Simulation summary

RuZr5Sb3 (P63/mcm), V_Sb^× center, periodic cell with 36 atoms
functional: HSE06 hybrid DFT
mean density of states in a window of roughly ±0.4 eV centred on EF: 0.602 states/eV per atom

Ga5InAs5Sb (Pm), V_Ga^× center (site 5 of 5), 24-site supercell, all Δμ = 0 relative to the elemental phases
functional: vdW-DF3-opt1
remark: doubtful: it includes the strain energy of another functional's geometry
energy of formation: 1.91 eV

Cs2NaYCl6 (Fm-3m), Se substituting for Cl, 1 in 24
functional: HSE06 hybrid DFT
computed widest gap in the density of states around EF: 3.413 eV
computed ε(lowest unoccupied) − ε(highest occupied): 1.557 eV
total magnetization of the cell: 1 μB
largest atomic spin magnetic moment: 0.517 μB

Au2MnNb (P4/mmm), V_Au^× center, periodic cell with 32 atoms
functional: DFT (PBEsol)
mean density of states in a window of roughly ±0.4 eV centred on EF: 0.747 states/eV per atom
total magnetization of the cell: 0.000 μB
largest atomic spin magnetic moment: 3.833 μB

orthorhombic VBaS3 (010), 11.4-Å-thick slab
functional: HSEsol
net magnetization: 0.13 μ_B/atom

TlAsTe2 (R3m), (11-20) surface, 4.2 Å film
functional: DFT (PBEsol)
electron affinity (EA): 3.62 eV

Fe2WV (110) (P4/mmm), 3.9-Å-thick slab
functional: DFT (PBEsol)
remark: doubtful
net magnetization: 0.23 μ_B/atom

Fr2HCl (11-20) (R-3m), 14.2-Å-thick slab
functional: DFT (PBEsol)
surface energy: 0.18 J m⁻²

Al8Ca3Ba (Cm), In_Al center (site 2 of 4), 1 of 24 replaced
functional: SG4
mean density of states in a window of roughly ±0.4 eV centred on EF: 0.517 states/eV per atom

GaInSSe, Pb_Ga center in a sheet, 1 of 9 replaced
functional: r2SCAN meta-GGA
remark: doubtful
ionisation energy: 5.44 eV

Cu4Sr2AsSb3 (P-4m2), V_Cu^× center (site 2 of 3), periodic cell with 30 atoms
functional: BEEF-vdW
mean density of states in a window of roughly ±0.4 eV centred on EF: 0.343 states/eV per atom

BaBr2F8 (I-4), neutral Ba vacancy (12-fold site), 44-atom cell
functional: r2SCAN+rVV10
total magnetization of the cell: 2 μB
largest atomic spin magnetic moment: 0.101 μB

Ru2LaSi2N (100) (I4/mmm), 10.2-Å-thick slab
functional: r2SCAN+SOC
mean density of states in a window of roughly ±0.2 eV centred on EF: 0.373 states/eV per atom

Ca4Zn3In (I4/mmm), (100) surface, 7.8 Å film
functional: PET-OMat-S (machine-learned potential)
surface energy: 0.57 J m⁻²

3C-AlN, Mo_Al center, 1 of 16 replaced
functional: DFT-LDA
remark: doubtful: the moment doesn't fit the electron count, so bands are partly filled on this k-mesh
total magnetization of the cell: 2.778 μB
largest atomic spin magnetic moment: 1.737 μB

Al7P4As3 (Cm)
functional: optB86b-vdW
computed widest gap in the density of states around EF: 1.430 eV
computed ε(lowest unoccupied) − ε(highest occupied): 1.430 eV

NaCl-type GaTe, Sn_Ga center, 1 of 27 replaced
functional: optB86b-vdW
remark: doubtful
mean density of states in a window of roughly ±0.4 eV centred on EF: 0.488 states/eV per atom

Au2NiLa2 (C2/m)
functional: r2SCAN+rVV10
remark: doubtful: it includes the strain energy of another functional's geometry
ΔHf: -0.69 eV/atom

GaAuLa6 (C2/m)
functional: HISS
mean density of states in a window of roughly ±0.4 eV centred on EF: 0.736 states/eV per atom

Mn2RbCsBr6 (P-6m2)
functional: DFT (PBEsol)
remark: not the ground state
bulk modulus K: 15 GPa

AgHf2S4 (Fd-3m), Au_Ag center, x_Au = 12.5%
functional: r2SCAN meta-GGA
mean density of states in a window of roughly ±0.4 eV centred on EF: 0.355 states/eV per atom

AlInAg6 (11-20) (R-3), 7.6-Å-thick slab
functional: SOGGA
mean density of states in a window of roughly ±0.2 eV centred on EF: 0.348 states/eV per atom

Cd2Zn6SeS5Te2 (Cm)
functional: Stillinger-Weber (force field)
atomic volume: 23.6 Å³/atom

MoTaB (001) (Cmcm), 4.7-Å-thick slab
functional: BEEF-vdW
remark: doubtful: it includes the strain energy of another functional's geometry
surface energy: 3.65 J m⁻²